According to r2SCAN+SOC, neutral La_Y in La3YGa4 (P4/mmm, No. 123) (relative to the pure elements, supercell of 32 atoms) (remark: doubtful: it includes the strain energy of another functional's geometry) has a formation energy of 0.14 eV.
According to r2SCAN+D3(BJ)-ATM, a neutral S vacancy (next to 3 Zr) in a sheet of Zr3TiS8 (36-atom cell, from the pure elements) (remark: doubtful: it includes the strain energy of another functional's geometry) has a formation energy of 3.35 eV.
At the r2SCAN+D4 level, neutral v_Ba (next to 6 Ag and 1 Ga) in Ba4Ag3Ga (Pmm2, No. 25) (relative to the pure elements, supercell of 32 atoms) shows a formation energy of 1.65 eV.
At the hybrid DFT (HSE06) level, neutral v_Ca (next to 3 Ca, 1 La and 12 Ni) in Ca3LaNi8 (R3m, No. 160) (relative to the pure elements, supercell of 36 atoms) (remark: doubtful: it includes the strain energy of another functional's geometry) shows a formation energy of 0.21 eV.
At the hybrid DFT (HSE06) level, neutral P_Ti in TiIrP (Pnma, No. 62) (relative to the pure elements, supercell of 24 atoms) (remark: doubtful: it includes the strain energy of another functional's geometry) shows a formation energy of 4.03 eV.
According to PET-MAD-S 1.6 (machine-learned potential), neutral Si_Cu in BaCuSi (P213, No. 198) (relative to the pure elements, supercell of 24 atoms) has a formation energy of -0.38 eV.
At the DFT (r2SCAN) level, neutral v_Mo in TiMoB4 (P6/mmm, No. 191) (relative to the pure elements, supercell of 24 atoms) shows a formation energy of 0.70 eV.
At the r2SCAN+D4 level, neutral v_Cu (next to 10 Cu and 2 Si) in pentacopper silicide (P-62m, No. 189) (Si-rich limit, 36-atom supercell) shows a formation energy of 0.91 eV.
According to MACE-MPA-0 (machine-learned potential), neutral v_Cu in Mg2IrCu3 (R-3m, No. 166) (relative to the pure elements, supercell of 24 atoms) has a formation energy of 1.06 eV.
According to DFT-PBEsol, a neutral As interstitial in Hf4Sb2AsP (P-3m1) (32-atom cell, from the pure elements) has a formation energy of 3.17 eV.
According to hybrid DFT (HSE06), neutral Ga_Al (site 1 of 3) in Sr2ZnGa3Al4 (P-4m2, No. 115) (relative to the pure elements, supercell of 40 atoms) (remark: doubtful: it includes the strain energy of another functional's geometry) has a formation energy of -0.05 eV.
According to hybrid DFT (HSE06), neutral Ga_Sc in ScGa3Al2N6 (P-4m2, No. 115) (relative to the pure elements, supercell of 48 atoms) has a formation energy of 2.06 eV.
At the PBEsol+D3(BJ) level, neutral F_i in In4GaAl2As7 (R3m, No. 160) (relative to the pure elements, supercell of 42 atoms) (remark: doubtful: it includes the strain energy of another functional's geometry) shows a formation energy of -2.21 eV.
According to DFT (r2SCAN), a neutral Sc-on-W antisite in Sc4WRu5 (P4/mmm) (40-atom cell, from the pure elements) has a formation energy of -1.84 eV.
According to DFT (r2SCAN), a neutral N vacancy (site 1 of 8) in ScGa5Al2N8 (Cm) (32-atom cell, from the pure elements) has a formation energy of 4.77 eV.
At the DFT-PBEsol level, neutral Pt_Zr (14-fold site) in Zr4PtCu (P4/mmm, No. 123) (relative to the pure elements, supercell of 24 atoms) shows a formation energy of 0.00 eV.
At the DFT-PBEsol level, neutral v_Zn (site 5 of 6) in Mg3Zn8Ga (Cm, No. 8) (relative to the pure elements, supercell of 36 atoms) shows a formation energy of 0.21 eV.
At the OFR2 level, neutral Zr_Hf in HfZrGe2O8 (Pm, No. 6) (relative to the pure elements, supercell of 48 atoms) (remark: doubtful: it includes the strain energy of another functional's geometry) shows a formation energy of 0.50 eV.
According to hybrid DFT (HSE06), neutral v_Cs in CsKCdSn (Amm2, No. 38) (relative to the pure elements, supercell of 32 atoms) (remark: doubtful: it includes the strain energy of another functional's geometry) has a formation energy of 1.14 eV.
According to hybrid DFT (HSE06), neutral H_i in TlGeVCl6 (P312, No. 149) (relative to the pure elements, supercell of 27 atoms) (remark: doubtful: it includes the strain energy of another functional's geometry) has a formation energy of 0.99 eV.
According to MACE-MPA-0 (machine-learned potential), a neutral La vacancy in LaCu4AsP2 (P4/nmm) (32-atom cell, from the pure elements) (remark: doubtful) has a formation energy of 3.10 eV.
According to DFT (r2SCAN), neutral Sn_i in ZrSn2O6 (P-31m, No. 162) (relative to the pure elements, supercell of 27 atoms) has a formation energy of 6.22 eV.
According to DFT-PBEsol, neutral Hg_S (site 1 of 5) in CdHg3ZnS5 (Cm, No. 8) (relative to the pure elements, supercell of 30 atoms) has a formation energy of 3.62 eV.
According to DFT (r2SCAN), neutral v_Y in YAlSi2 (P-3m1, No. 164) (relative to the pure elements, supercell of 32 atoms) (remark: doubtful) has a formation energy of 3.23 eV.